Formula; Space group; Theory; Remark; Result
PdAg2F5; C2/m; GGA-PBEsol; -; average volume per atom 14.1 Å³/atom
Y4CPb2; I4/mmm, #139; SevenNet-l3i5 (machine-learned potential); -; min. optical phonon freq. at Γ (imag. as negative) 52.30 cm-1
Cu9Zn2Ge; P4/mmm, #123; HSE; without LO-TO splitting; top zone-centre optical mode 221 cm-1
MgPtNiIn; F-43m, #216; GGA-PBEsol; -; min. optical phonon freq. at Γ (imag. as negative) 103.9 cm-1
Ga2SiSe; I-42d, #122; HSE; -; "lattice parameter along the a axis 5.683 Å; lattice parameter c 11.49 Å; density 4.411 g/cc; average distance from each atom to its closest neighbor 2.430 Å; maximum first-shell bond length around gallium 2.558 Å"
In2GaN3; Immm, #71; r²SCAN; -; conduction-band effective mass 0.11 m0
Sc2Al3SiGe; P1, #1; r²SCAN; -; "lattice parameter along the a axis 3.926 Å; unit-cell parameter b 5.221 Å; lattice parameter c 6.427 Å; density 3.734 g/cc; average distance from each atom to its closest neighbor 2.575 Å"
VFe3; Pm-3n, #223; PBEsol+DMFT; -; theoretical electronic band gap 0.00 eV